At the PBEsol ΔSCF on r2SCAN+rVV10 geometries level, a surface N atom (bonded to 2 H, O and Hf; donating an H bond to F; 0.2 Å above the adsorbate-free surface's top heavy atom) beside reacted ClF3 (split into ClF (with no bond to the surface) and 2 × F (on Hf)) on aminated m-HfO2(001) (3.8 μ-NH2 nm⁻², 3.8 μ-OH nm⁻²) (at a coverage of 0.95/nm²) (remark: its lab check passed, but had no case like this; the surface is metastable, as it has a lower form; other products may be lower; less sure, as electrons probably drifted into a level that the hole pulls down) shows a N 1s binding energy (referenced to the vacuum level of the adsorbate-free surface, calibrated to one measured line) of 405.66 eV.

According to DD-r2SCAN, Mg on Si's site next to N on O's site in α-quartz SiO2 (space group P3221) (in its lowest form at each charge) (remark: depends on the cell's size; its two charges lie on unlike sites or axes; not checked against measurements) has a pressure dependence of the (+1/0) level above EV, d(ET − EV)/dP of -1 meV/GPa and a d(EC − ET)/dp, +1/0 level of 130 meV/GPa.